Hf2ZrO6 (No. 137) / r2SCAN / cell volume per atom 11 Å³/atom
AgAsSe (Pnma) / r2SCAN+rVV10 / magnetic moment per atom 0.0 μB per atom
NaBiS2 (I41/amd) / r2SCAN / density 5.26 g cm⁻³ / energy relative to the most stable decomposition products 24 meV/atom / atomisation energy per atom 3.17 eV per atom
Cs9Ni8O17 (P-1) / r2SCAN / density 4.22 g cm⁻³ / energy relative to the most stable decomposition products 13 meV/atom / atomisation energy per atom 4.00 eV per atom
Li4SrAs2 (No. 166) / HSE06 / computed lowest direct bandgap 2.12 eV
Mn3Pd2F10 (No. 60) / r2SCAN+U / maximum atomic magnetic moment μ_max 4.19 μ_B / magnetization 0.00 T / FM stabilisation energy against the most favourable competing order -77 meV per magnetic atom
CsSrSb (No. 129) / HSEsol / computed lowest direct bandgap 2.01 eV / density 4.08 g cm⁻³ / energy relative to the most stable decomposition products -60 meV/atom
PdMoO4 (No. 15) / r2SCAN / magnetic moment per atom 0.0 μB per atom
Ba2Cr(BO3)2 (No. 12) / r2SCAN / magnetic moment per atom 0.0 μB per atom
Pd5TlAs (No. 123) / r2SCAN / cell volume per atom 17 Å³/atom
Fe2NiIrPt (P4mm) / r2SCAN / cell volume per atom 13 Å³/atom
Cs2NiO4 (No. 62) / r2SCAN+U / density 4.45 g cm⁻³ / energy relative to the most stable decomposition products 280 meV/atom